{"formula": "tetragonal AlIn2P2Sb", "sg": "#119", "xc": "DFT (LDA)", "remark": "without LO-TO splitting", "ω_max(Γ) [cm^-1]": 390}
{"formula": "trigonal Cd2SrAs2", "sg": "#164", "case": "uniaxially strained by +2% along [1-100]", "xc": "DFT (PBE)", "computed bandgap [eV]": 0.2}